First-principles data

wurtzite gallium nitride, Ga-site Sb (Sb_Ga), charge +1, spin 1/2, about C3v symmetry, nucleus: Ga with 4 N at 1.93 to 1.97 Å, 5.16 Å from the atom with the most spin, mean of 3 alike by HSE06 hybrid DFT -> e²qQ/h for ⁶⁹Ga 16.0 MHz, nuclear quadrupole coupling asymmetry η 0.53, net spin within the atom's Voronoi cell 0.005 electrons, l = 1 component of the spin population in the atom's PAW sphere 0.002 electrons, integrated d spin density inside the atomic PAW sphere 0.001 electrons